Calculated properties

r²SCAN+rVV10 run on a 4-atom Co cluster on α-cristobalite SiO2(101) with 4.9 single silanols per nm², lowest flat-lying form (remark: may include a change of the surface itself; the flat form isn't level) finished: shortest Co-Co distance within the cluster = 2.29 Å, shortest distance to a surface O atom = 2.10 Å, net Bader charge on the cluster = 0.15 e, net Hirshfeld spin moment on the cluster = 7.9 μB, adhesion energy against the free cluster frozen in this shape (positive if bound) = 1.42 eV